compound	space group	observed	theory	remark	computed band gap [eV]
C13H17BrN2O	#4	-	hybrid DFT (HSE06)	-	4.8
La4FeSb2S10	#57	La4FeSb2S10 (phase not stated): optical gap = 1.0 eV	DFT (r2SCAN)	-	0.4
C9H19BN4O5	#9	-	hybrid DFT (HSE06)	-	5.8
LiCa2Br5	#63	-	hybrid DFT (HSE06)	-	5.7
YGa4Al	#51	-	DFT (r2SCAN)	-	0.0
TlCoNbS3	P21/m	-	hybrid DFT (HSE06)	-	0.9
Cs3Li2ScBr8	#164	-	hybrid DFT (HSE06)	-	3.5
Dy5Mo2O12	C2	-	r²SCAN+U	4f levels left out	1.3
Tutton's salt Cs2Ni(SO4)2·6H2O	-	-	hybrid DFT (HSE06)	-	6.4
Ni3MnSe8	#166	-	hybrid DFT (HSE06)	-	0.0
MnRhTiO6	#163	-	r²SCAN+U	-	0.0
RaMnP2O7	P-1	-	hybrid DFT (HSE06)	-	5.4
K2AgZnCl5	#36	-	hybrid DFT (HSE06)	-	4.0
RbNaTiO3	#15	-	GW (G₀W₀@r²SCAN)	-	6.3
Rb4Ta2S11	Pca21	-	hybrid DFT (HSE06)	-	2.6
CsTl2SbBr6	#146	-	hybrid DFT (HSE06)	-	3.5
Rb2SnBr4	Cmmm	-	r²SCAN+rVV10	-	2.9
Ag3IrCl6F2	#12	-	hybrid DFT (HSE06)	-	0.0
C10H6Br6HgN2	C2/m	-	hybrid DFT (HSE06)	-	3.6
LYBO (Li6Y(BO3)3)	#14	-	hybrid DFT (HSE06)	-	6.6
Cs4CeF7	C2/m	-	hybrid DFT (HSE06)	-	3.6
Fr4TlBr5	#79	-	hybrid DFT (HSE06)	-	4.7
Ca2HfRuO6	#14	-	DFT (r2SCAN)	-	0.0
Na3Cr2USe6	#12	-	hybrid DFT (HSE06)	-	0.1
AgMnOTe	#129	-	hybrid DFT (HSE06)	-	0.0
BaCa(HPO4)2	P21/c	-	hybrid DFT (HSE06)	-	7.3
Na4FeRhO6	#5	-	hybrid DFT (HSE06)	-	1.1
Sc2Au4Zn5	#69	-	DFT (r2SCAN)	-	0.0
NaMgAuTe2	#13	-	hybrid DFT (HSE06)	-	1.8
TlSrTeBr	#160	-	hybrid DFT (HSE06)	-	2.7
Nb3TeI4Cl3	P3m1	-	hybrid DFT (HSE06)	-	1.6
Rb4AuH3	Pmmm	-	r²SCAN+rVV10	-	2.2